DFT results

Ge3Sn (space group P3m1) was studied in BLYP, where its DOS near E_F (about ±0.4 eV) equals 0.094 states/eV per atom.
HfReS2Se2 (space group P-6m2) (ε_biaxial = +2.4%, strain plane (0001) in the ordered-cell basis) was studied in rev-vdW-DF2, where its DOS near E_F (about ±0.4 eV) equals 0.386 states/eV per atom.
SrFe4Sb12 (space group Im-3) was studied in AM05 (remark: doubtful), where its DOS near E_F (about ±0.4 eV) equals 0.541 states/eV per atom and its spin polarisation in the vicinity of the Fermi level equals -60.05 %.
A neutral Mo vacancy (VMo) in MoW2N3 (space group R32) (24-site supercell) was studied in DFT-PBE, where its DOS near E_F (about ±0.4 eV) equals 0.432 states/eV per atom.
InGa2P2Sb (space group P3m1) was studied in DFT-PBEsol (remark: doubtful), where its DOS near E_F (about ±0.4 eV) equals 0.150 states/eV per atom.
Hf4Nb2CN5 (space group P3m1) was studied in DFT-PBEsol, where its DOS near E_F (about ±0.4 eV) equals 0.299 states/eV per atom.
Within GFN1-xTB (tight binding), SnGeCSi5 (space group P1) is found to have a DOS near E_F (about ±0.4 eV) of 0.168 states/eV per atom.
A neutral Mo vacancy (VMo) in MoP (space group P3m1) (36-atom simulation cell, +1.2% equibiaxial strain parallel to (0001)) was studied in DFT-PBEsol, where its DOS near E_F (about ±0.4 eV) equals 0.418 states/eV per atom.